- H_i in low-density a-InGaZnO₄ (ρ = 5.53 g/cm³), in charge state -1, bonded as H–O(In)2 with O–In distances 2.13, 2.16 Å, next O 1.89 Å from H: r2SCAN (remark: a learned potential made the glass; this method's wavenumbers just missed their lab check) O-H stretching frequency in the harmonic approximation 3402 cm-1, d(O–H) 0.982 angstrom, net charge on H by Bader partitioning 0.60 e